Compound  System  Theory  Net spin moment of the cell [μB]  Largest spin moment on one atom [μB]
D019 Ni3In  Bi(Ni), site fraction 1/18  DFT (PBEsol)  0.000  0.000